{"formula": "threefold-coordinated oxygen vacancy adjacent to Ti in HfO2 at Δμ(O) = −3 eV", "xc": "VASP (PBEsol, Makov-Payne)", "trap depth E_t for the first electron [eV]": 1.45, "defect relaxation energy for the first captured electron [eV]": 0.955, "U (correlation energy) [eV]": 0.344, "E_b [eV]": 0.485}